crystal; space group; method; result
Au3CoSn3; R-3, #148; PBEsol; "density of states N(E) averaged over approximately E_F ± 0.4 eV 0.551 states/eV per atom; spin polarization near E_F -29.60 %; max. atomic spin moment m_s 1.275 Bohr magnetons"
Y2Co6Al3B; P-6m2, #187; LDA; "density of states N(E) averaged over approximately E_F ± 0.4 eV 1.065 states/eV per atom; max. atomic spin moment m_s 0.000 Bohr magnetons"